Calculated properties

With transition-state theory on CCSD(T)//PBE0-D3(BJ), we obtain for the gas-phase reaction ZrF4 + H2O → ZrF3(OH) + HF (remark: not checked against measurements; the saddle lies below the separated products; the barrier from the reactants' complex may be much higher) a log10(k_obs/s⁻¹) under pseudo-first-order conditions, 100 Pa co-reactant, 200 °C of 2.6, a log10(k_obs/s⁻¹) under pseudo-first-order conditions, 100 Pa co-reactant, 300 °C of 2.7 and a log10(k_obs/s⁻¹) under pseudo-first-order conditions, 100 Pa co-reactant, 400 °C of 2.8.
Calculations on a 3-atom Ni cluster on bare NiSi(010), in the setting Pnma, whose b is the shortest axis (lowest form found, including any reaction with the surface) with r2SCAN+rVV10 (remark: this method missed its lab check; may include a change of the surface itself; it reacts with the surface, and a lower structure may well be missing; the thin slab distorts; the surface is metastable, as it has a lower form) yield a per-atom dissociation energy of the supported cluster into isolated adatoms of 0.04 eV, an E_f/atom, referenced to the bulk metal of -0.58 eV and an Eb/n relative to isolated gas-phase atoms (positive = bound) of 5.43 eV.
Calculations on the gas-phase reaction ZrCp2Cl2 → ZrCp2Cl + Cl with a collision-limit estimate on r2SCAN-D4//PBE0-D3(BJ) (remark: not checked against measurements) yield a log10(k∞,max/s⁻¹) at 200 °C of -29.7, a log10(k∞,max/s⁻¹) at 300 °C of -21.5 and a log10(k∞,max/s⁻¹) at 400 °C of -15.8.
With harmonic transition-state theory on optB88-vdW//rev-vdW-DF2, we obtain for the reaction Ni(CH2CHCH2)(Cp)* → Ni(CH2CHCH2)* + (Cp)* on Al/Ni-terminated NiAl(110) precovered with 2.1 CH2CHCH2 per nm² (0.94 nm² cell) (remark: the same calculation in rev-vdW-DF2 missed its lab check on clean surfaces' barriers; a lower path may have been missed; DFT didn't follow the whole path; may be too fast, as any rise to the separated fragments isn't counted) a log10 kf(200 °C) in s⁻¹ of 2.7, a log10 kf(300 °C) in s⁻¹ of 4.7, a log10 kf(400 °C) in s⁻¹ of 6.0 and a base-10 logarithm of the reaction probability per incident gas molecule at 300 °C, if not blocked by the layer of -5.2.
With r2SCAN+rVV10, we obtain for one Bi atom on a free-standing 1H-MoSe2 monolayer with a top-bottom Se vacancy pair at the closest possible separation (at the site where it adsorbs) (remark: this method missed its lab check) a distance from the sheet's mid-plane of 2.26 Å.
With r2SCAN+rVV10//rev-vdW-DF2, we obtain for the dissociation step *CoH(PF3)4 → *CoH(PF3)3 + *PF3 on the (100) facet of CoSi terminated by both Co and Si (remark: this method puts whole depositions too far uphill; the energy of spin polarization is rev-vdW-DF2's; the slab's lower magnetic state isn't used) a reaction energy for separately adsorbed reactants and products of -2.86 eV.
Calculations on the reaction Si-O + NH3 → Si-NH2 + H-O of one molecule with one Si-O bond in glassy phosphosilicate network of composition Si32P4O74 with 0.125 P atoms per Si (at one 1.63 Å bond picked for a low transition state and for a low product, with the attacked Si bonded to 4 O, and the leaving O to 1 P and 1 Si at an angle of 155° to the bond) with r2SCAN on r2SCAN+rVV10 geometries (remark: the same calculation in r2SCAN+rVV10 missed its lab check on reaction energies; the glass is a bond-switching model) yield a reaction energy ΔE referenced to the isolated molecule and the bare glass, negative if favorable of -0.06 eV.
Calculations on a vacuum-separated ZrO2 (011) slab containing 8 cation planes and constructed from the non-centrosymmetric orthorhombic structure (space group Pca2_1) (polarization along c, per 38 Å² cell: 2 H2O on each side, 1 H⁺ removed from the positive side and added to the negative side) with r2SCAN+rVV10 (remark: not checked against measurements; rough, as the bare film leaves this phase) yield a H2O adsorption energy per cell relative to the bare film (negative = favorable) of -5.565 eV.